| Compound | Symmetry | Functional | Remark | Result |
|---|---|---|---|---|
| SnPb3STe3 | Pmm2, #25 | MACE-MPA-0 (machine-learned potential) | - | formation enthalpy -0.41 eV/atom |
| TaCuAl | P4/nmm | PET-OMat-S (machine-learned potential) | without LO-TO splitting | highest Γ-point phonon frequency 277 cm-1 |